calcium telluride (CaTe) [Pm3̄m] / PET-OMAD-S (machine-learned potential) (remark: without LO-TO splitting) / maximum zone-center phonon frequency (no LO-TO splitting) 93 1/cm
nickel disilicide (NiSi₂) [Fm3̄m], under biaxial strain of +2.4% in the (111) plane / DFT (r2SCAN) (remark: without LO-TO splitting) / maximum zone-center phonon frequency (no LO-TO splitting) 334 1/cm
AgCuCdSiSe₄ [I4̄], ε_[110] = +1.2%, uniaxial / DFT (r2SCAN) (remark: without LO-TO splitting) / maximum zone-center phonon frequency (no LO-TO splitting) 397 1/cm
ScGaAl₂N₄ [Cm] / DFT (r2SCAN) (remark: without LO-TO splitting) / maximum zone-center phonon frequency (no LO-TO splitting) 727 1/cm
Cd₂ZnSSe₂ [Imm2] / DFT (PBEsol) (remark: without LO-TO splitting) / maximum zone-center phonon frequency (no LO-TO splitting) 272 1/cm
BiAsSe₂Te [P2₁/m], under 3 GPa / rVV10 (remark: without LO-TO splitting) / maximum zone-center phonon frequency (no LO-TO splitting) 201 1/cm
InGa₃AlAs₂Sb₃ [Cm], under 6 GPa / hybrid DFT (HSE06) (remark: without LO-TO splitting) / maximum zone-center phonon frequency (no LO-TO splitting) 365 1/cm
SnSe₃ [P4/mmm] / DFT (r2SCAN) (remark: without LO-TO splitting) / maximum zone-center phonon frequency (no LO-TO splitting) 171 1/cm
Cs2ZrCl6 [P-3m1], +1.5% uniaxial strain along [1-100] / DFT (PBEsol) (remark: without LO-TO splitting) / maximum zone-center phonon frequency (no LO-TO splitting) 317 1/cm
CaC2N2Se2 [C2/c], +1.2% uniaxial strain along [010] / PET-OMat-S (machine-learned potential) (remark: without LO-TO splitting) / maximum zone-center phonon frequency (no LO-TO splitting) 2051 1/cm
RaSrSTe [R3m], ε_[0001] = +2%, uniaxial / DFT (PBEsol) (remark: without LO-TO splitting) / maximum zone-center phonon frequency (no LO-TO splitting) 176 1/cm
In₂CCl₂ [P3̄m1] / hybrid DFT (HSE06) (remark: without LO-TO splitting) / maximum zone-center phonon frequency (no LO-TO splitting) 494 1/cm
Sr2OS [R-3m], on the lattice of Ba2OS / DFT (r2SCAN) (remark: without LO-TO splitting) / maximum zone-center phonon frequency (no LO-TO splitting) 267 1/cm
Sn₄Ge₇C [P3m1] / DFT (PBEsol) (remark: without LO-TO splitting) / maximum zone-center phonon frequency (no LO-TO splitting) 568 1/cm
L21 TiCu₂Al, under biaxial strain of -1.6% in the (001) plane / PET-OMat-S (machine-learned potential) (remark: without LO-TO splitting) / maximum zone-center phonon frequency (no LO-TO splitting) 294 1/cm
Li₂CaMgBr₄Cl₂ [P1], ε_[010] = -1%, uniaxial / DFT (PBEsol) (remark: without LO-TO splitting) / maximum zone-center phonon frequency (no LO-TO splitting) 298 1/cm